monoclinic RuLiO₃ (P2₁/m, No. 11); LDA; ΔH_f -1.6 eV/atom
tetragonal Ni₃Co₄ (I4/mmm, No. 139); MACE-MPA-0 (machine-learned potential) (remark: without LO-TO splitting); maximum zone-center phonon frequency (no LO-TO splitting) 251 cm^-1
cubic Ga₄Sb₃N (Pm-3m, No. 221); PBEsol (remark: without LO-TO splitting); maximum zone-center phonon frequency (no LO-TO splitting) 206 cm^-1
orthorhombic Ag₂SiTe₃ (Imm2, No. 44); PET-MAD-S 1.6 (machine-learned potential); Voigt–Reuss–Hill shear modulus 13.94 GPa; VRH-averaged elastic modulus E 37.92 GPa; Poisson's ratio ν_H in the Hill approximation 0.360; polycrystalline longitudinal sound velocity 3.353 km s⁻¹; polycrystalline transverse sound velocity 1.568 km s⁻¹; Θ_D (elastic) 168.1 K
rhombohedral GaZnAu₂Y₄ (R-3m, No. 166); HSE06; volume 23 Å³ per atom
monoclinic ordered Sr₀.₅Ba₀.₅O₂ (C2/m, No. 12); RS-DDH; calculated band-gap energy 5.2 eV
rhombohedral CrCoF₆ (R-3, No. 148); PBEsol+SOC; magnetic moment 0.1 μB/atom
triclinic Pd₃HfTe₂Se₆ (P1, No. 1); PET-OMAD-S (machine-learned potential); ΔH_f -0.5 eV/atom
tetragonal NiPt₂Nb (I4/mmm, No. 139); PET-OMat-S (machine-learned potential); K_0 232 GPa
tetragonal Ti₂Sr₂Sb₂OF₂ (I4/mmm, No. 139), (001) plane strained biaxially by +2%, remaining dimensions unchanged; r²SCAN; mean NN distance 2.458 Å; d_min(F–first shell) 2.512 Å; d_max from F to its first coordination shell 2.512 Å
NiAg5 (Cmmm); PBEsol (remark: without LO-TO splitting); maximum zone-center phonon frequency (no LO-TO splitting) 195 cm^-1
rhombohedral InZnPS (R3m, No. 160); N12; m_e* 0.15 mₑ